Calculated properties

vdW-DF2 run on HNEtMe adsorbed on bare Ir(111), adsorbed without dissociation, 0.98/nm² (remark: the same calculation in r2SCAN+rVV10 missed its lab check) finished: E_ads (negative for stable adsorption) = -1.09 eV
r2SCAN+rVV10//rev-vdW-DF2 run on MoOF4* on H-precovered Mo(110), 10.7 H nm⁻², 1.12 nm² surface supercell (remark: the same calculation in rev-vdW-DF2 missed its lab check on clean surfaces) finished: adsorption energy (negative values indicate binding) = -3.48 eV
HSE06-D3//r2SCAN+rVV10 run on CO2/Ge(100) adsorption system, bare p(2×2) substrate with buckled dimers, adsorbed without dissociation, 0.78/nm² (remark: the same calculation in r2SCAN+rVV10 missed its lab check) finished: E_ads (negative for stable adsorption) = -0.30 eV
rev-vdW-DF2 run on HN(CH3)2 on the silicon-terminated (021) surface of C49-phase TiSi2 (lattice parameters a < c < b) (remark: this method missed its lab check) finished: adsorption energy (negative values indicate binding) = -1.13 eV, ΔEf (vs. CH4(g), NH3(g), H2(g)) = 0.76 eV
rev-vdW-DF2//r2SCAN+rVV10 run on SiHCl3 adsorbed on a free sheet of graphene, coverage 0.77 per nm², intact (remark: not checked against measurements) finished: E_ads (negative for stable adsorption) = -0.36 eV
r2SCAN+rVV10 run on F2 precursor or reactant on a fluorinated monoclinic HfO2(-111) surface with 18.3 fluorine atoms per nm², adsorbed without dissociation, 0.76/nm² (remark: not checked against measurements; the surface is metastable, as it has a lower form; at best metastable, as a reacted form is lower in r2SCAN+rVV10) finished: E_ads (negative for stable adsorption) = -0.22 eV
rev-vdW-DF2//r2SCAN+rVV10 run on acetic acid adsorbed on Si0.5Ge0.5(100), with OH on each dimer's Si and H on its Ge, on alternate sides of the row, adsorbed without dissociation, 0.82/nm² (remark: not checked against measurements; one random arrangement of the alloy; at best metastable, as a reacted form is lower in r2SCAN+rVV10) finished: E_ads (negative for stable adsorption) = -0.86 eV
optB88-vdW//rev-vdW-DF2 run on Al(CH2CHCH2)I2* on Al/Rh-terminated RhAl(110) (remark: the same calculation in rev-vdW-DF2 missed its lab check; some starts fell apart, so it may be short-lived) finished: adsorption energy (negative values indicate binding) = -3.42 eV, formation energy relative to Al(s), CH4(g), HI(g) and H2(g) = -2.22 eV
optB88-vdW//rev-vdW-DF2 run on NH3 adsorbed on Ru(0001) precovered with 2.0 tmm per nm², 1.02 nm² cell, tmm: trimethylenemethane (remark: the same calculation in rev-vdW-DF2 missed its lab check on clean surfaces) finished: adsorption energy (negative values indicate binding) = -0.88 eV, coverage-induced change in adsorption energy from the clean surface (positive if weaker) = 0.29 eV
rev-vdW-DF2//r2SCAN+rVV10 run on pyridine adsorbed on Si(100)-(2×1), with one NH2 and one H on each dimer, and every NH2 on the same side of the row, adsorbed without dissociation, 0.85/nm² (remark: not checked against measurements) finished: E_ads (negative for stable adsorption) = -0.49 eV
rev-vdW-DF2//r2SCAN+rVV10 run on PH3 adsorbate on non-crystalline Al2O3 with an areal density of 7.2 OH groups per nm², adsorbed without dissociation, 0.90/nm² (remark: not checked against measurements; one small patch, and a learned potential made the glass; the surface is metastable, as it has a lower form) finished: E_ads (negative for stable adsorption) = -0.46 eV
r2SCAN+rVV10 run on CO adsorbed on 4H-SiC(0001), with one OH on each top Si atom, coverage 1.02 per nm², intact (remark: not checked against measurements; an idealized termination) finished: E_ads (negative for stable adsorption) = -0.14 eV